Computed values

formula & symmetry & method & remark & energy of mixing from NbSnS2Se2 and TaSnS2Se2 in the C2/m structure [meV/atom] \\
\hline
TaNbSn$_{2}$S$_{4}$Se$_{4}$ & P$\bar{1}$ & vdW-DF2 & doubtful: it includes the strain energy of another functional's geometry & -0.945 \\